First-principles data

HISS gives C on Si's site near the interface of nitrided SiO2 on 4H-SiC(11-20) (2.3 Å into the 4H-SiC from interface 2, at a site bonded to 3 C + 1 N) (remark: one site in one model; shallow levels aren't counted) a stable charge with the Fermi level at the VBM of 4H-SiC of 0.00 e and a stable charge with the Fermi level at the CBM of 4H-SiC of -1 e.
ωB97M-V//ωB97X-D3(BJ) predicts that the splitting of a free OsOCl2 molecule into neutral OsCl2 and O fragments (remark: not checked against measurements) has a bond dissociation energy at 0 K of 5.39 eV.
r2SCAN+rVV10//rev-vdW-DF2 gives detachment of PF3 from surface-bound Rh(PF3), with both PF3 and Rh staying adsorbed, on Rh(211) (remark: this method puts whole depositions too far uphill; the slab's lower magnetic state isn't used) a reaction energy (each species adsorbed separately) of -0.09 eV.
harmonic transition-state theory on optB88-vdW//rev-vdW-DF2 gives AlI3(a) → AlI2(a) + I(a) on the Al-terminated (110) face of Al3Ti (remark: the same calculation in rev-vdW-DF2 missed its lab check on barriers; it probably has a faster way to split) a log10 of the forward rate constant in s⁻¹ (200 °C) of 12.2, a log10 of the forward rate constant in s⁻¹ (300 °C) of 12.2, a log10 of the forward rate constant in s⁻¹ (400 °C) of 12.2, a log10 of the backward rate constant in s⁻¹ (300 °C, per site at unit coverages) of 11.8 and a log10 of the reaction probability per collision from the gas (300 °C) of 0.0.
DFT-HSE06 predicts that an O vacancy with added NH near the interface of amorphous SiO2 on amorphous InGaZnO4 (6.4 Å into the amorphous InGaZnO4 from interface 1) (remark: one site in one model; the passivant doesn't stay bonded at the defect; includes a wider rearrangement of the stack; an unsure charge correction; this method missed its lab check) has a transition level above valence band of amorphous InGaZnO4 (+4/+3) of 1.09 eV.
DFT-r2SCAN gives vacancy-mediated migration of Al in tungsten disilicide (space group I4/mmm, No. 139) (on Si's site, paired with a vacancy of Si) a Bader charge of Al (in the lowest state) of 2.00 e, a magnetic moment of Al (in the lowest state) of 0.0 μB, a relaxation volume (in the lowest state) of 0.0 Å³, a shortest Al-Si distance (in the lowest state) of 2.56 Å and a shortest Al-W distance (in the lowest state) of 2.60 Å.
a collision-limit estimate on CCSD(T)//PBE0-D3(BJ) predicts that the gas-phase reaction ReCp(CO)2(SMe2) → ReCp(CO)2 + Me2S (remark: not checked against measurements) has a log10 of an upper bound on the high-pressure rate constant in s⁻¹ (200 °C) of -3.9, a log10 of an upper bound on the high-pressure rate constant in s⁻¹ (300 °C) of 0.1 and a log10 of an upper bound on the high-pressure rate constant in s⁻¹ (400 °C) of 2.9.
DFT-r2SCAN predicts that an In atom (bonded to 5 O; 3.14 Å from the defect) at an O vacancy holding one H (charge -1; as H on metal; the missing O was bonded to 2 Ga and 1 Zn; nearest metals Ga at 1.4 Å, Ga at 1.4 Å, Zn at 1.9 Å, Ga at 3.8 Å and In at 3.8 Å) in amorphous InGaZnO4 of low density (5.24 g/cm³) (remark: not checked against measurements; a learned potential made the glass; metals trap two of the electrons, and in HSE06 such forms are almost never as stable as charge +1; without the cell's charged background, about 0.2 eV higher per unit of positive charge; with the core hole its sign may differ) has an initial-state In 1s binding-energy shift (relative to its element's mean in the defect-free film) of 0.22 eV and an initial-state In 1s binding-energy shift (relative to the same atom without the defect) of 0.02 eV.